Formula  Space group  Theory  Remark  Conduction-band effective mass [m_0]
LiRbI<sub>2</sub>O<sub>6</sub>  Pm  r2SCAN meta-GGA  -  0.69
CdCa<sub>2</sub>SO<sub>6</sub>  R-3  r²SCAN+D3(BJ)-ATM  -  0.49
BeZnSn2As4  I-4  BEEF-vdW  doubtful: the gap is so narrow that the bands may be inverted  0.02
RbSbTe<sub>2</sub>  R3m  DFT (PBEsol)  -  0.14
PbSnGe<sub>4</sub>S<sub>2</sub>Te<sub>4</sub>  Cm  DFT (PBEsol)  -  0.21
SrCaO2  I41/amd  DFT (PBEsol)  -  0.53
YAgSn2S4  P2/m  r2SCAN meta-GGA  doubtful  0.37
P<sub>4</sub>Se<sub>4</sub>Br<sub>3</sub>Cl  Cm  r²SCAN+D3(BJ)  -  0.42
Mg<sub>4</sub>STe<sub>2</sub>Se  Pm  DFT (PBEsol)  -  0.21
Pb<sub>3</sub>ZnO<sub>4</sub>  Pmm2  r²SCAN+rVV10  -  0.71
SnGa<sub>2</sub>MgN<sub>4</sub>  I-42m  N12  -  0.15
Ni<sub>3</sub>Ti<sub>2</sub>ZrSi<sub>3</sub>  P3m1  r2SCAN meta-GGA  -  0.86
IrCuGeS<sub>4</sub>  Imma  DFT (PBEsol)  -  0.39
AlInBeSe<sub>3</sub>S  P1  HSE06 hybrid DFT  -  0.22
Ga<sub>3</sub>TlTe<sub>4</sub>S<sub>4</sub>  P1  DFT (PBEsol)  -  0.31
Tl2PbCl6  P-3m1  DFT (PBEsol)  -  0.56